First-principles data

HSE06 run on monoclinic HfO2 (P2_1/c), S–W complex (S_O–W_Hf), charge +1, spin 1/2, on the O site with 4 Hf at a mean 2.20 Å, about C1 symmetry, nucleus: Hf with 6 O at 2.00 to 2.36 Å and 1 S at 2.48 Å, 3.77 Å from the atom with the most spin (remark: hardly checked against measurements for such a metal; the isotropic part lacks core polarization) finished: principal ¹⁷⁷Hf hyperfine value (smallest in size) = 15.9 MHz, principal ¹⁷⁷Hf hyperfine value (middle in size) = 16.0 MHz, principal ¹⁷⁷Hf hyperfine value (largest in size) = 18.9 MHz